Calculated properties

HISS gives a substitutional Ag atom (Ag_Ge) in diamond-cubic germanium (total magnetic moment 1 μB for q = 0 and 2 μB for q = -1) (remark: the spin is unsure; from an extrapolated curve; such barriers missed their lab check, and real ones can be far lower) a classical capture barrier from the configuration-coordinate curves (hole capture at charge -1) of 0.40 eV.

transition-state theory on rev-vdW-DF2//r2SCAN+rVV10 gives the reaction MoF6 → MoF5* + F* on amorphous TiO2 with 4.1 OH per nm² (1.46 nm² cell, gas at 10 Pa) (remark: this method missed its lab check on sticking probabilities; a lower path may exist; one patch of a glass that a learned potential made; the product can fall back, so it assumes a further step that takes 1 s) a log10 of the net rate per site in s⁻¹, ignoring competing reactions (150 °C) of -1.4, a log10 of the net rate per site in s⁻¹, ignoring competing reactions (250 °C) of -3.5, a log10 of the net rate per site in s⁻¹, ignoring competing reactions (350 °C) of -4.9 and a log10 of the net rate per site in s⁻¹, ignoring competing reactions (450 °C) of -5.9.

rev-vdW-DF2 predicts that c-CCHCH(O)CHCH/Ru(101̄1) has a net Bader charge on the adsorbate of -1.02 e, a work function change on adsorption (one adsorbate per 0.93 nm²) of -0.47 eV and a highest harmonic wavenumber of the adsorbate of 3070 cm-1.

r²SCAN predicts that C on B's site at the intrinsic stacking fault on (111) in BN in F-43m (charge +1) has a Bader charge of C (on the site nearest the fault plane) of 1.10 e, a distance from C to its nearest atom (on the site nearest the fault plane) of 1.505 Å, a Bader charge of C (far from the fault) of 1.10 e and a distance from C to its nearest atom (far from the fault) of 1.506 Å.

r2SCAN+rVV10 gives a shorted capacitor of wurtzite Al0.67Sc0.33N (0001) between Ir(111) electrodes (8 cation planes thick, ordered alloy with zigzag chains of the rarer cation, fcc Ir strained to fit the film, abrupt single-domain model) (remark: not checked against measurements) an out-of-plane zero-field polarization of the structure in the film's middle (counted from the layered hexagonal structure) of 108.8 μC/cm², an electric displacement field in the film's middle of 110.1 μC/cm², an out-of-plane strain in the film's middle (relative to the bulk at the same in-plane lattice) of 0.2 % and a mean out-of-plane polar cation-anion offset in the bulk of 0.50 Å.

r2SCAN on r2SCAN+rVV10 geometries gives intact adsorbed hexafluoroacetylacetone (enol) on bare (010) surface of NiSi (space group Pnma, b < a and b < c) (0.89 nm⁻² coverage) (remark: the thin slab distorts; the surface is metastable, as it has a lower form) a work function with the adsorbate of 4.99 eV.

LC-ωPBE-D3(BJ)/SMD//B3LYP-D4 predicts that aqueous-phase silicon–nitrogen bond hydrolysis assisted by H₂SO₄ in silicon nitride modeled as the Si(NH₂)₂(OH)-NHSiH₃ cluster (3 additional explicit water molecules, 1 M preassociated etchant, associative pathway) (remark: this method missed its lab check; the change with temperature is unreliable; probably overstates the barrier, as another protonated group would leave first; ωB97M-V's Si-N barriers are far below those from measured etch rates) has a log10 of the Eyring rate per bond in s⁻¹ (80 °C, 1 mol/L of preassociated etchant) of 5.9 and a log10 of the Eyring rate per bond in s⁻¹ (160 °C, 1 mol/L of preassociated etchant) of 7.3.

TASK on r2SCAN geometries gives crystalline InGaZnO₄ (R3m) at a substitutional Ge doping level of 3.1×10²¹/cm³ (Ga-site fraction 25%) (host crystal with unmixed Ga and Zn layers at its undoped r2SCAN lattice constants, regularly spaced neutral dopants, without spin-orbit effects) (remark: not checked against measurements) a dopant scattering potential for electrons (rms matrix element times cell volume, between states 1.12 Å⁻¹ apart and 2.69 eV from the band edge) of 73 eV Å³.